{"compound": "Ba2GeSe4", "space_group": "Ama2", "system": "-2.4% equibiaxial strain in (001)", "method": "r²SCAN", "theoretical lowest direct band-gap energy E_dir [eV]": 2.225}
{"compound": "intermetallic BaZn2Bi2", "space_group": "Fmmm", "method": "r²SCAN", "unit cell dimension a [Å]": 7.151, "lattice parameter b [Å]": 7.196, "unit cell dimension c [Å]": 11.02, "calculated density [g/cm³]": 8.040, "mean nearest-neighbour (NN) spacing [Å]": 2.910, "mean separation ⟨d⟩ between bismuth and its 4 closest neighbors [Å]": 2.964}
{"compound": "L12 Mn3Pt", "space_group": "Pm-3m", "method": "DFT-LDA", "total magnetic moment per atom [Bohr magnetons per atom]": 2.59}
{"compound": "barium nickel zinc arsenide Ba2NiZnAs2", "space_group": "P-6m2", "method": "PET-OMat-S (machine-learned potential)", "volume per atom [Å³/atom]": 26.2}
{"compound": "gallium aluminum antimonide Ga6AlSb7", "space_group": "I-4m2", "method": "r²SCAN", "frequency of the lowest Γ-point optical mode (negative values denote imaginary frequencies) [cm-1]": 37.65, "isotropic average of the lattice thermal conductivity tensor at 300 K [W/(m·K)]": 29.59, "phonon thermal conductivity κph in the plane normal to c at 300 K [W/(m·K)]": 33.41, "isotopically pure lattice thermal conductivity κ_pure at 300 K, averaged over x, y and z [W/(m·K)]": 30.19}
{"compound": "indium gallium aluminum nitride InGaAl2N4", "space_group": "R3m", "method": "DFT-LDA", "theoretical bandgap energy [eV]": 1.15}
{"compound": "intermetallic Ni7Cu", "space_group": "Fm-3m", "method": "OFR2", "density of states within about 0.2 eV of the Fermi energy [states/eV per atom]": 1.235, "spin polarisation of the electronic states near the Fermi level [%]": -72.78, "maximum local spin moment [Bohr magnetons]": 0.613}
{"compound": "ordered GaP0.5Sb0.5", "space_group": "R3m", "method": "revPBE0+SOC", "volume per atom [Å³/atom]": 24.8}
{"compound": "trigonal silver fulminate (AgNCO)", "space_group": "R-3", "experiment": "a = 15.427, c = 5.726 Å (trigonal, single crystal, X-ray diffraction)", "method": "r²SCAN", "remark": "doubtful: two programs disagree under PBEsol", "unit cell dimension a [Å]": 15.57, "longest N–X distance (X = first-shell neighbor) [Å]": 1.230}
{"compound": "NbBSe", "space_group": "R-3m", "system": "under uniaxial strain of +1.5% in the [1-100] direction", "method": "HSE06+D3(BJ)", "volume per atom [Å³/atom]": 14.2}
{"compound": "orthorhombic VIr", "system": "under uniaxial strain of -1.2% in the [010] direction", "method": "HSE", "density of states within about 0.2 eV of the Fermi energy [states/eV per atom]": 0.143, "strain energy Es [meV per atom]": 2.420, "uniaxial tensile stress (negative in compression) [GPa]": -4.743}
{"compound": "ordered ZnS0.75Te0.25", "space_group": "R3m", "system": "-4.5% strain along the [0001] axis, no transverse cell relaxation", "method": "HSE", "theoretical bandgap energy [eV]": 1.44}